{"compound": "monoclinic Br2I2Pt", "space_group": "C2/m", "system": "point defect Se_{Br}, 1 in every 10 substituted", "method": "r²SCAN+D3(BJ)", "substitution energy [eV]": 1.60}
{"compound": "TiPt8", "space_group": "I4/mmm", "system": "Lu substituting for Pt (next to 10 Pt and 2 Ti), 1 in 24", "method": "PET-OMAD-S (machine-learned potential)", "substitution energy [eV]": -1.87}
{"compound": "Ca3Ag2Ge4", "space_group": "C2/m", "system": "Sb substituting for Ge (3-fold site), 1 in 12", "method": "optB88-vdW", "remark": "doubtful: it includes the strain energy of another functional's geometry", "substitution energy [eV]": -0.22}
{"compound": "orthorhombic ordered Sc0.5In0.5N", "space_group": "Pmc21", "system": "point defect Sn_{Sc}, 1 in every 8 substituted", "method": "MACE-MPA-0 (machine-learned potential)", "substitution energy [eV]": 3.90}